Compound & Space group & Case & Method & Remark & Result \\
\hline
C$_{14}$H$_{24}$Ge$_{2}$ & C2/m, #12 & - & r²SCAN+D3(BJ) & doubtful: the cell isn't fully relaxed & volume 9.8 Å³/atom \\
intermetallic Zr$_{3}$Co$_{8}$In & P3m1, #156 & no spin & r²SCAN & - & lattice constant a 4.824 Å; lattice constant c 7.914 Å; density 8.952 g/cm³; mean distance to the nearest neighbour 2.529 Å \\
intermetallic TiPdAu & I4mm, #107 & -2% uniaxial strain along [110] & LDA & - & volume 15.1 Å³/atom \\
C$_{10}$H$_{12}$Br$_{2}$CuN$_{4}$O$_{2}$ & P-1, #2 & at 1 GPa & PET-OMat-S+D3(BJ) (machine-learned potential) & without LO-TO splitting & top optical phonon 3157 cm-1 \\